DFT (r2SCAN) predicts that TiPt2Au in P4/mmm, #123 has an unscreened plasma energy of the conduction electrons of 4.33 eV, a lowest bare plasma energy over all polarisations of 3.48 eV, an energy of the lowest plasmon mode of 11.39 eV, a solar absorptance at zero transmittance of 44 %, a fraction of daylight transmitted by a 10-nm-thick film of 13 % and a bandwidth of hyperbolic dispersion of 0.00 eV.
DFT (r2SCAN) gives YMg2Au4Al in R-3m, #166 an unscreened plasma energy of the conduction electrons of 5.73 eV, a lowest bare plasma energy over all polarisations of 5.61 eV, an energy of the lowest plasmon mode of 11.95 eV, a −Re(ε)/Im(ε) at a wavelength of 633 nm of 0.66, a solar absorptance at zero transmittance of 28 % and a fraction of daylight transmitted by a 10-nm-thick film of 24 %.
DFT (r2SCAN) gives NbRh4Pt4 in I4/mmm, #139 an unscreened plasma energy of the conduction electrons of 5.53 eV, a lowest bare plasma energy over all polarisations of 5.48 eV, a −Re(ε)/Im(ε) at a wavelength of 633 nm of 0.27, a solar absorptance at zero transmittance of 28 %, a fraction of daylight transmitted by a 10-nm-thick film of 11 % and a bandwidth of hyperbolic dispersion of 0.00 eV.
DFT (r2SCAN) predicts that Ca4AuBi in P21/m, #11 has an unscreened plasma energy of the conduction electrons of 1.79 eV, a lowest bare plasma energy over all polarisations of 1.41 eV, an energy of the lowest plasmon mode of 10.67 eV, a −Re(ε)/Im(ε) at a wavelength of 633 nm of 0.06, a solar absorptance at zero transmittance of 50 % and a fraction of daylight transmitted by a 10-nm-thick film of 41 %.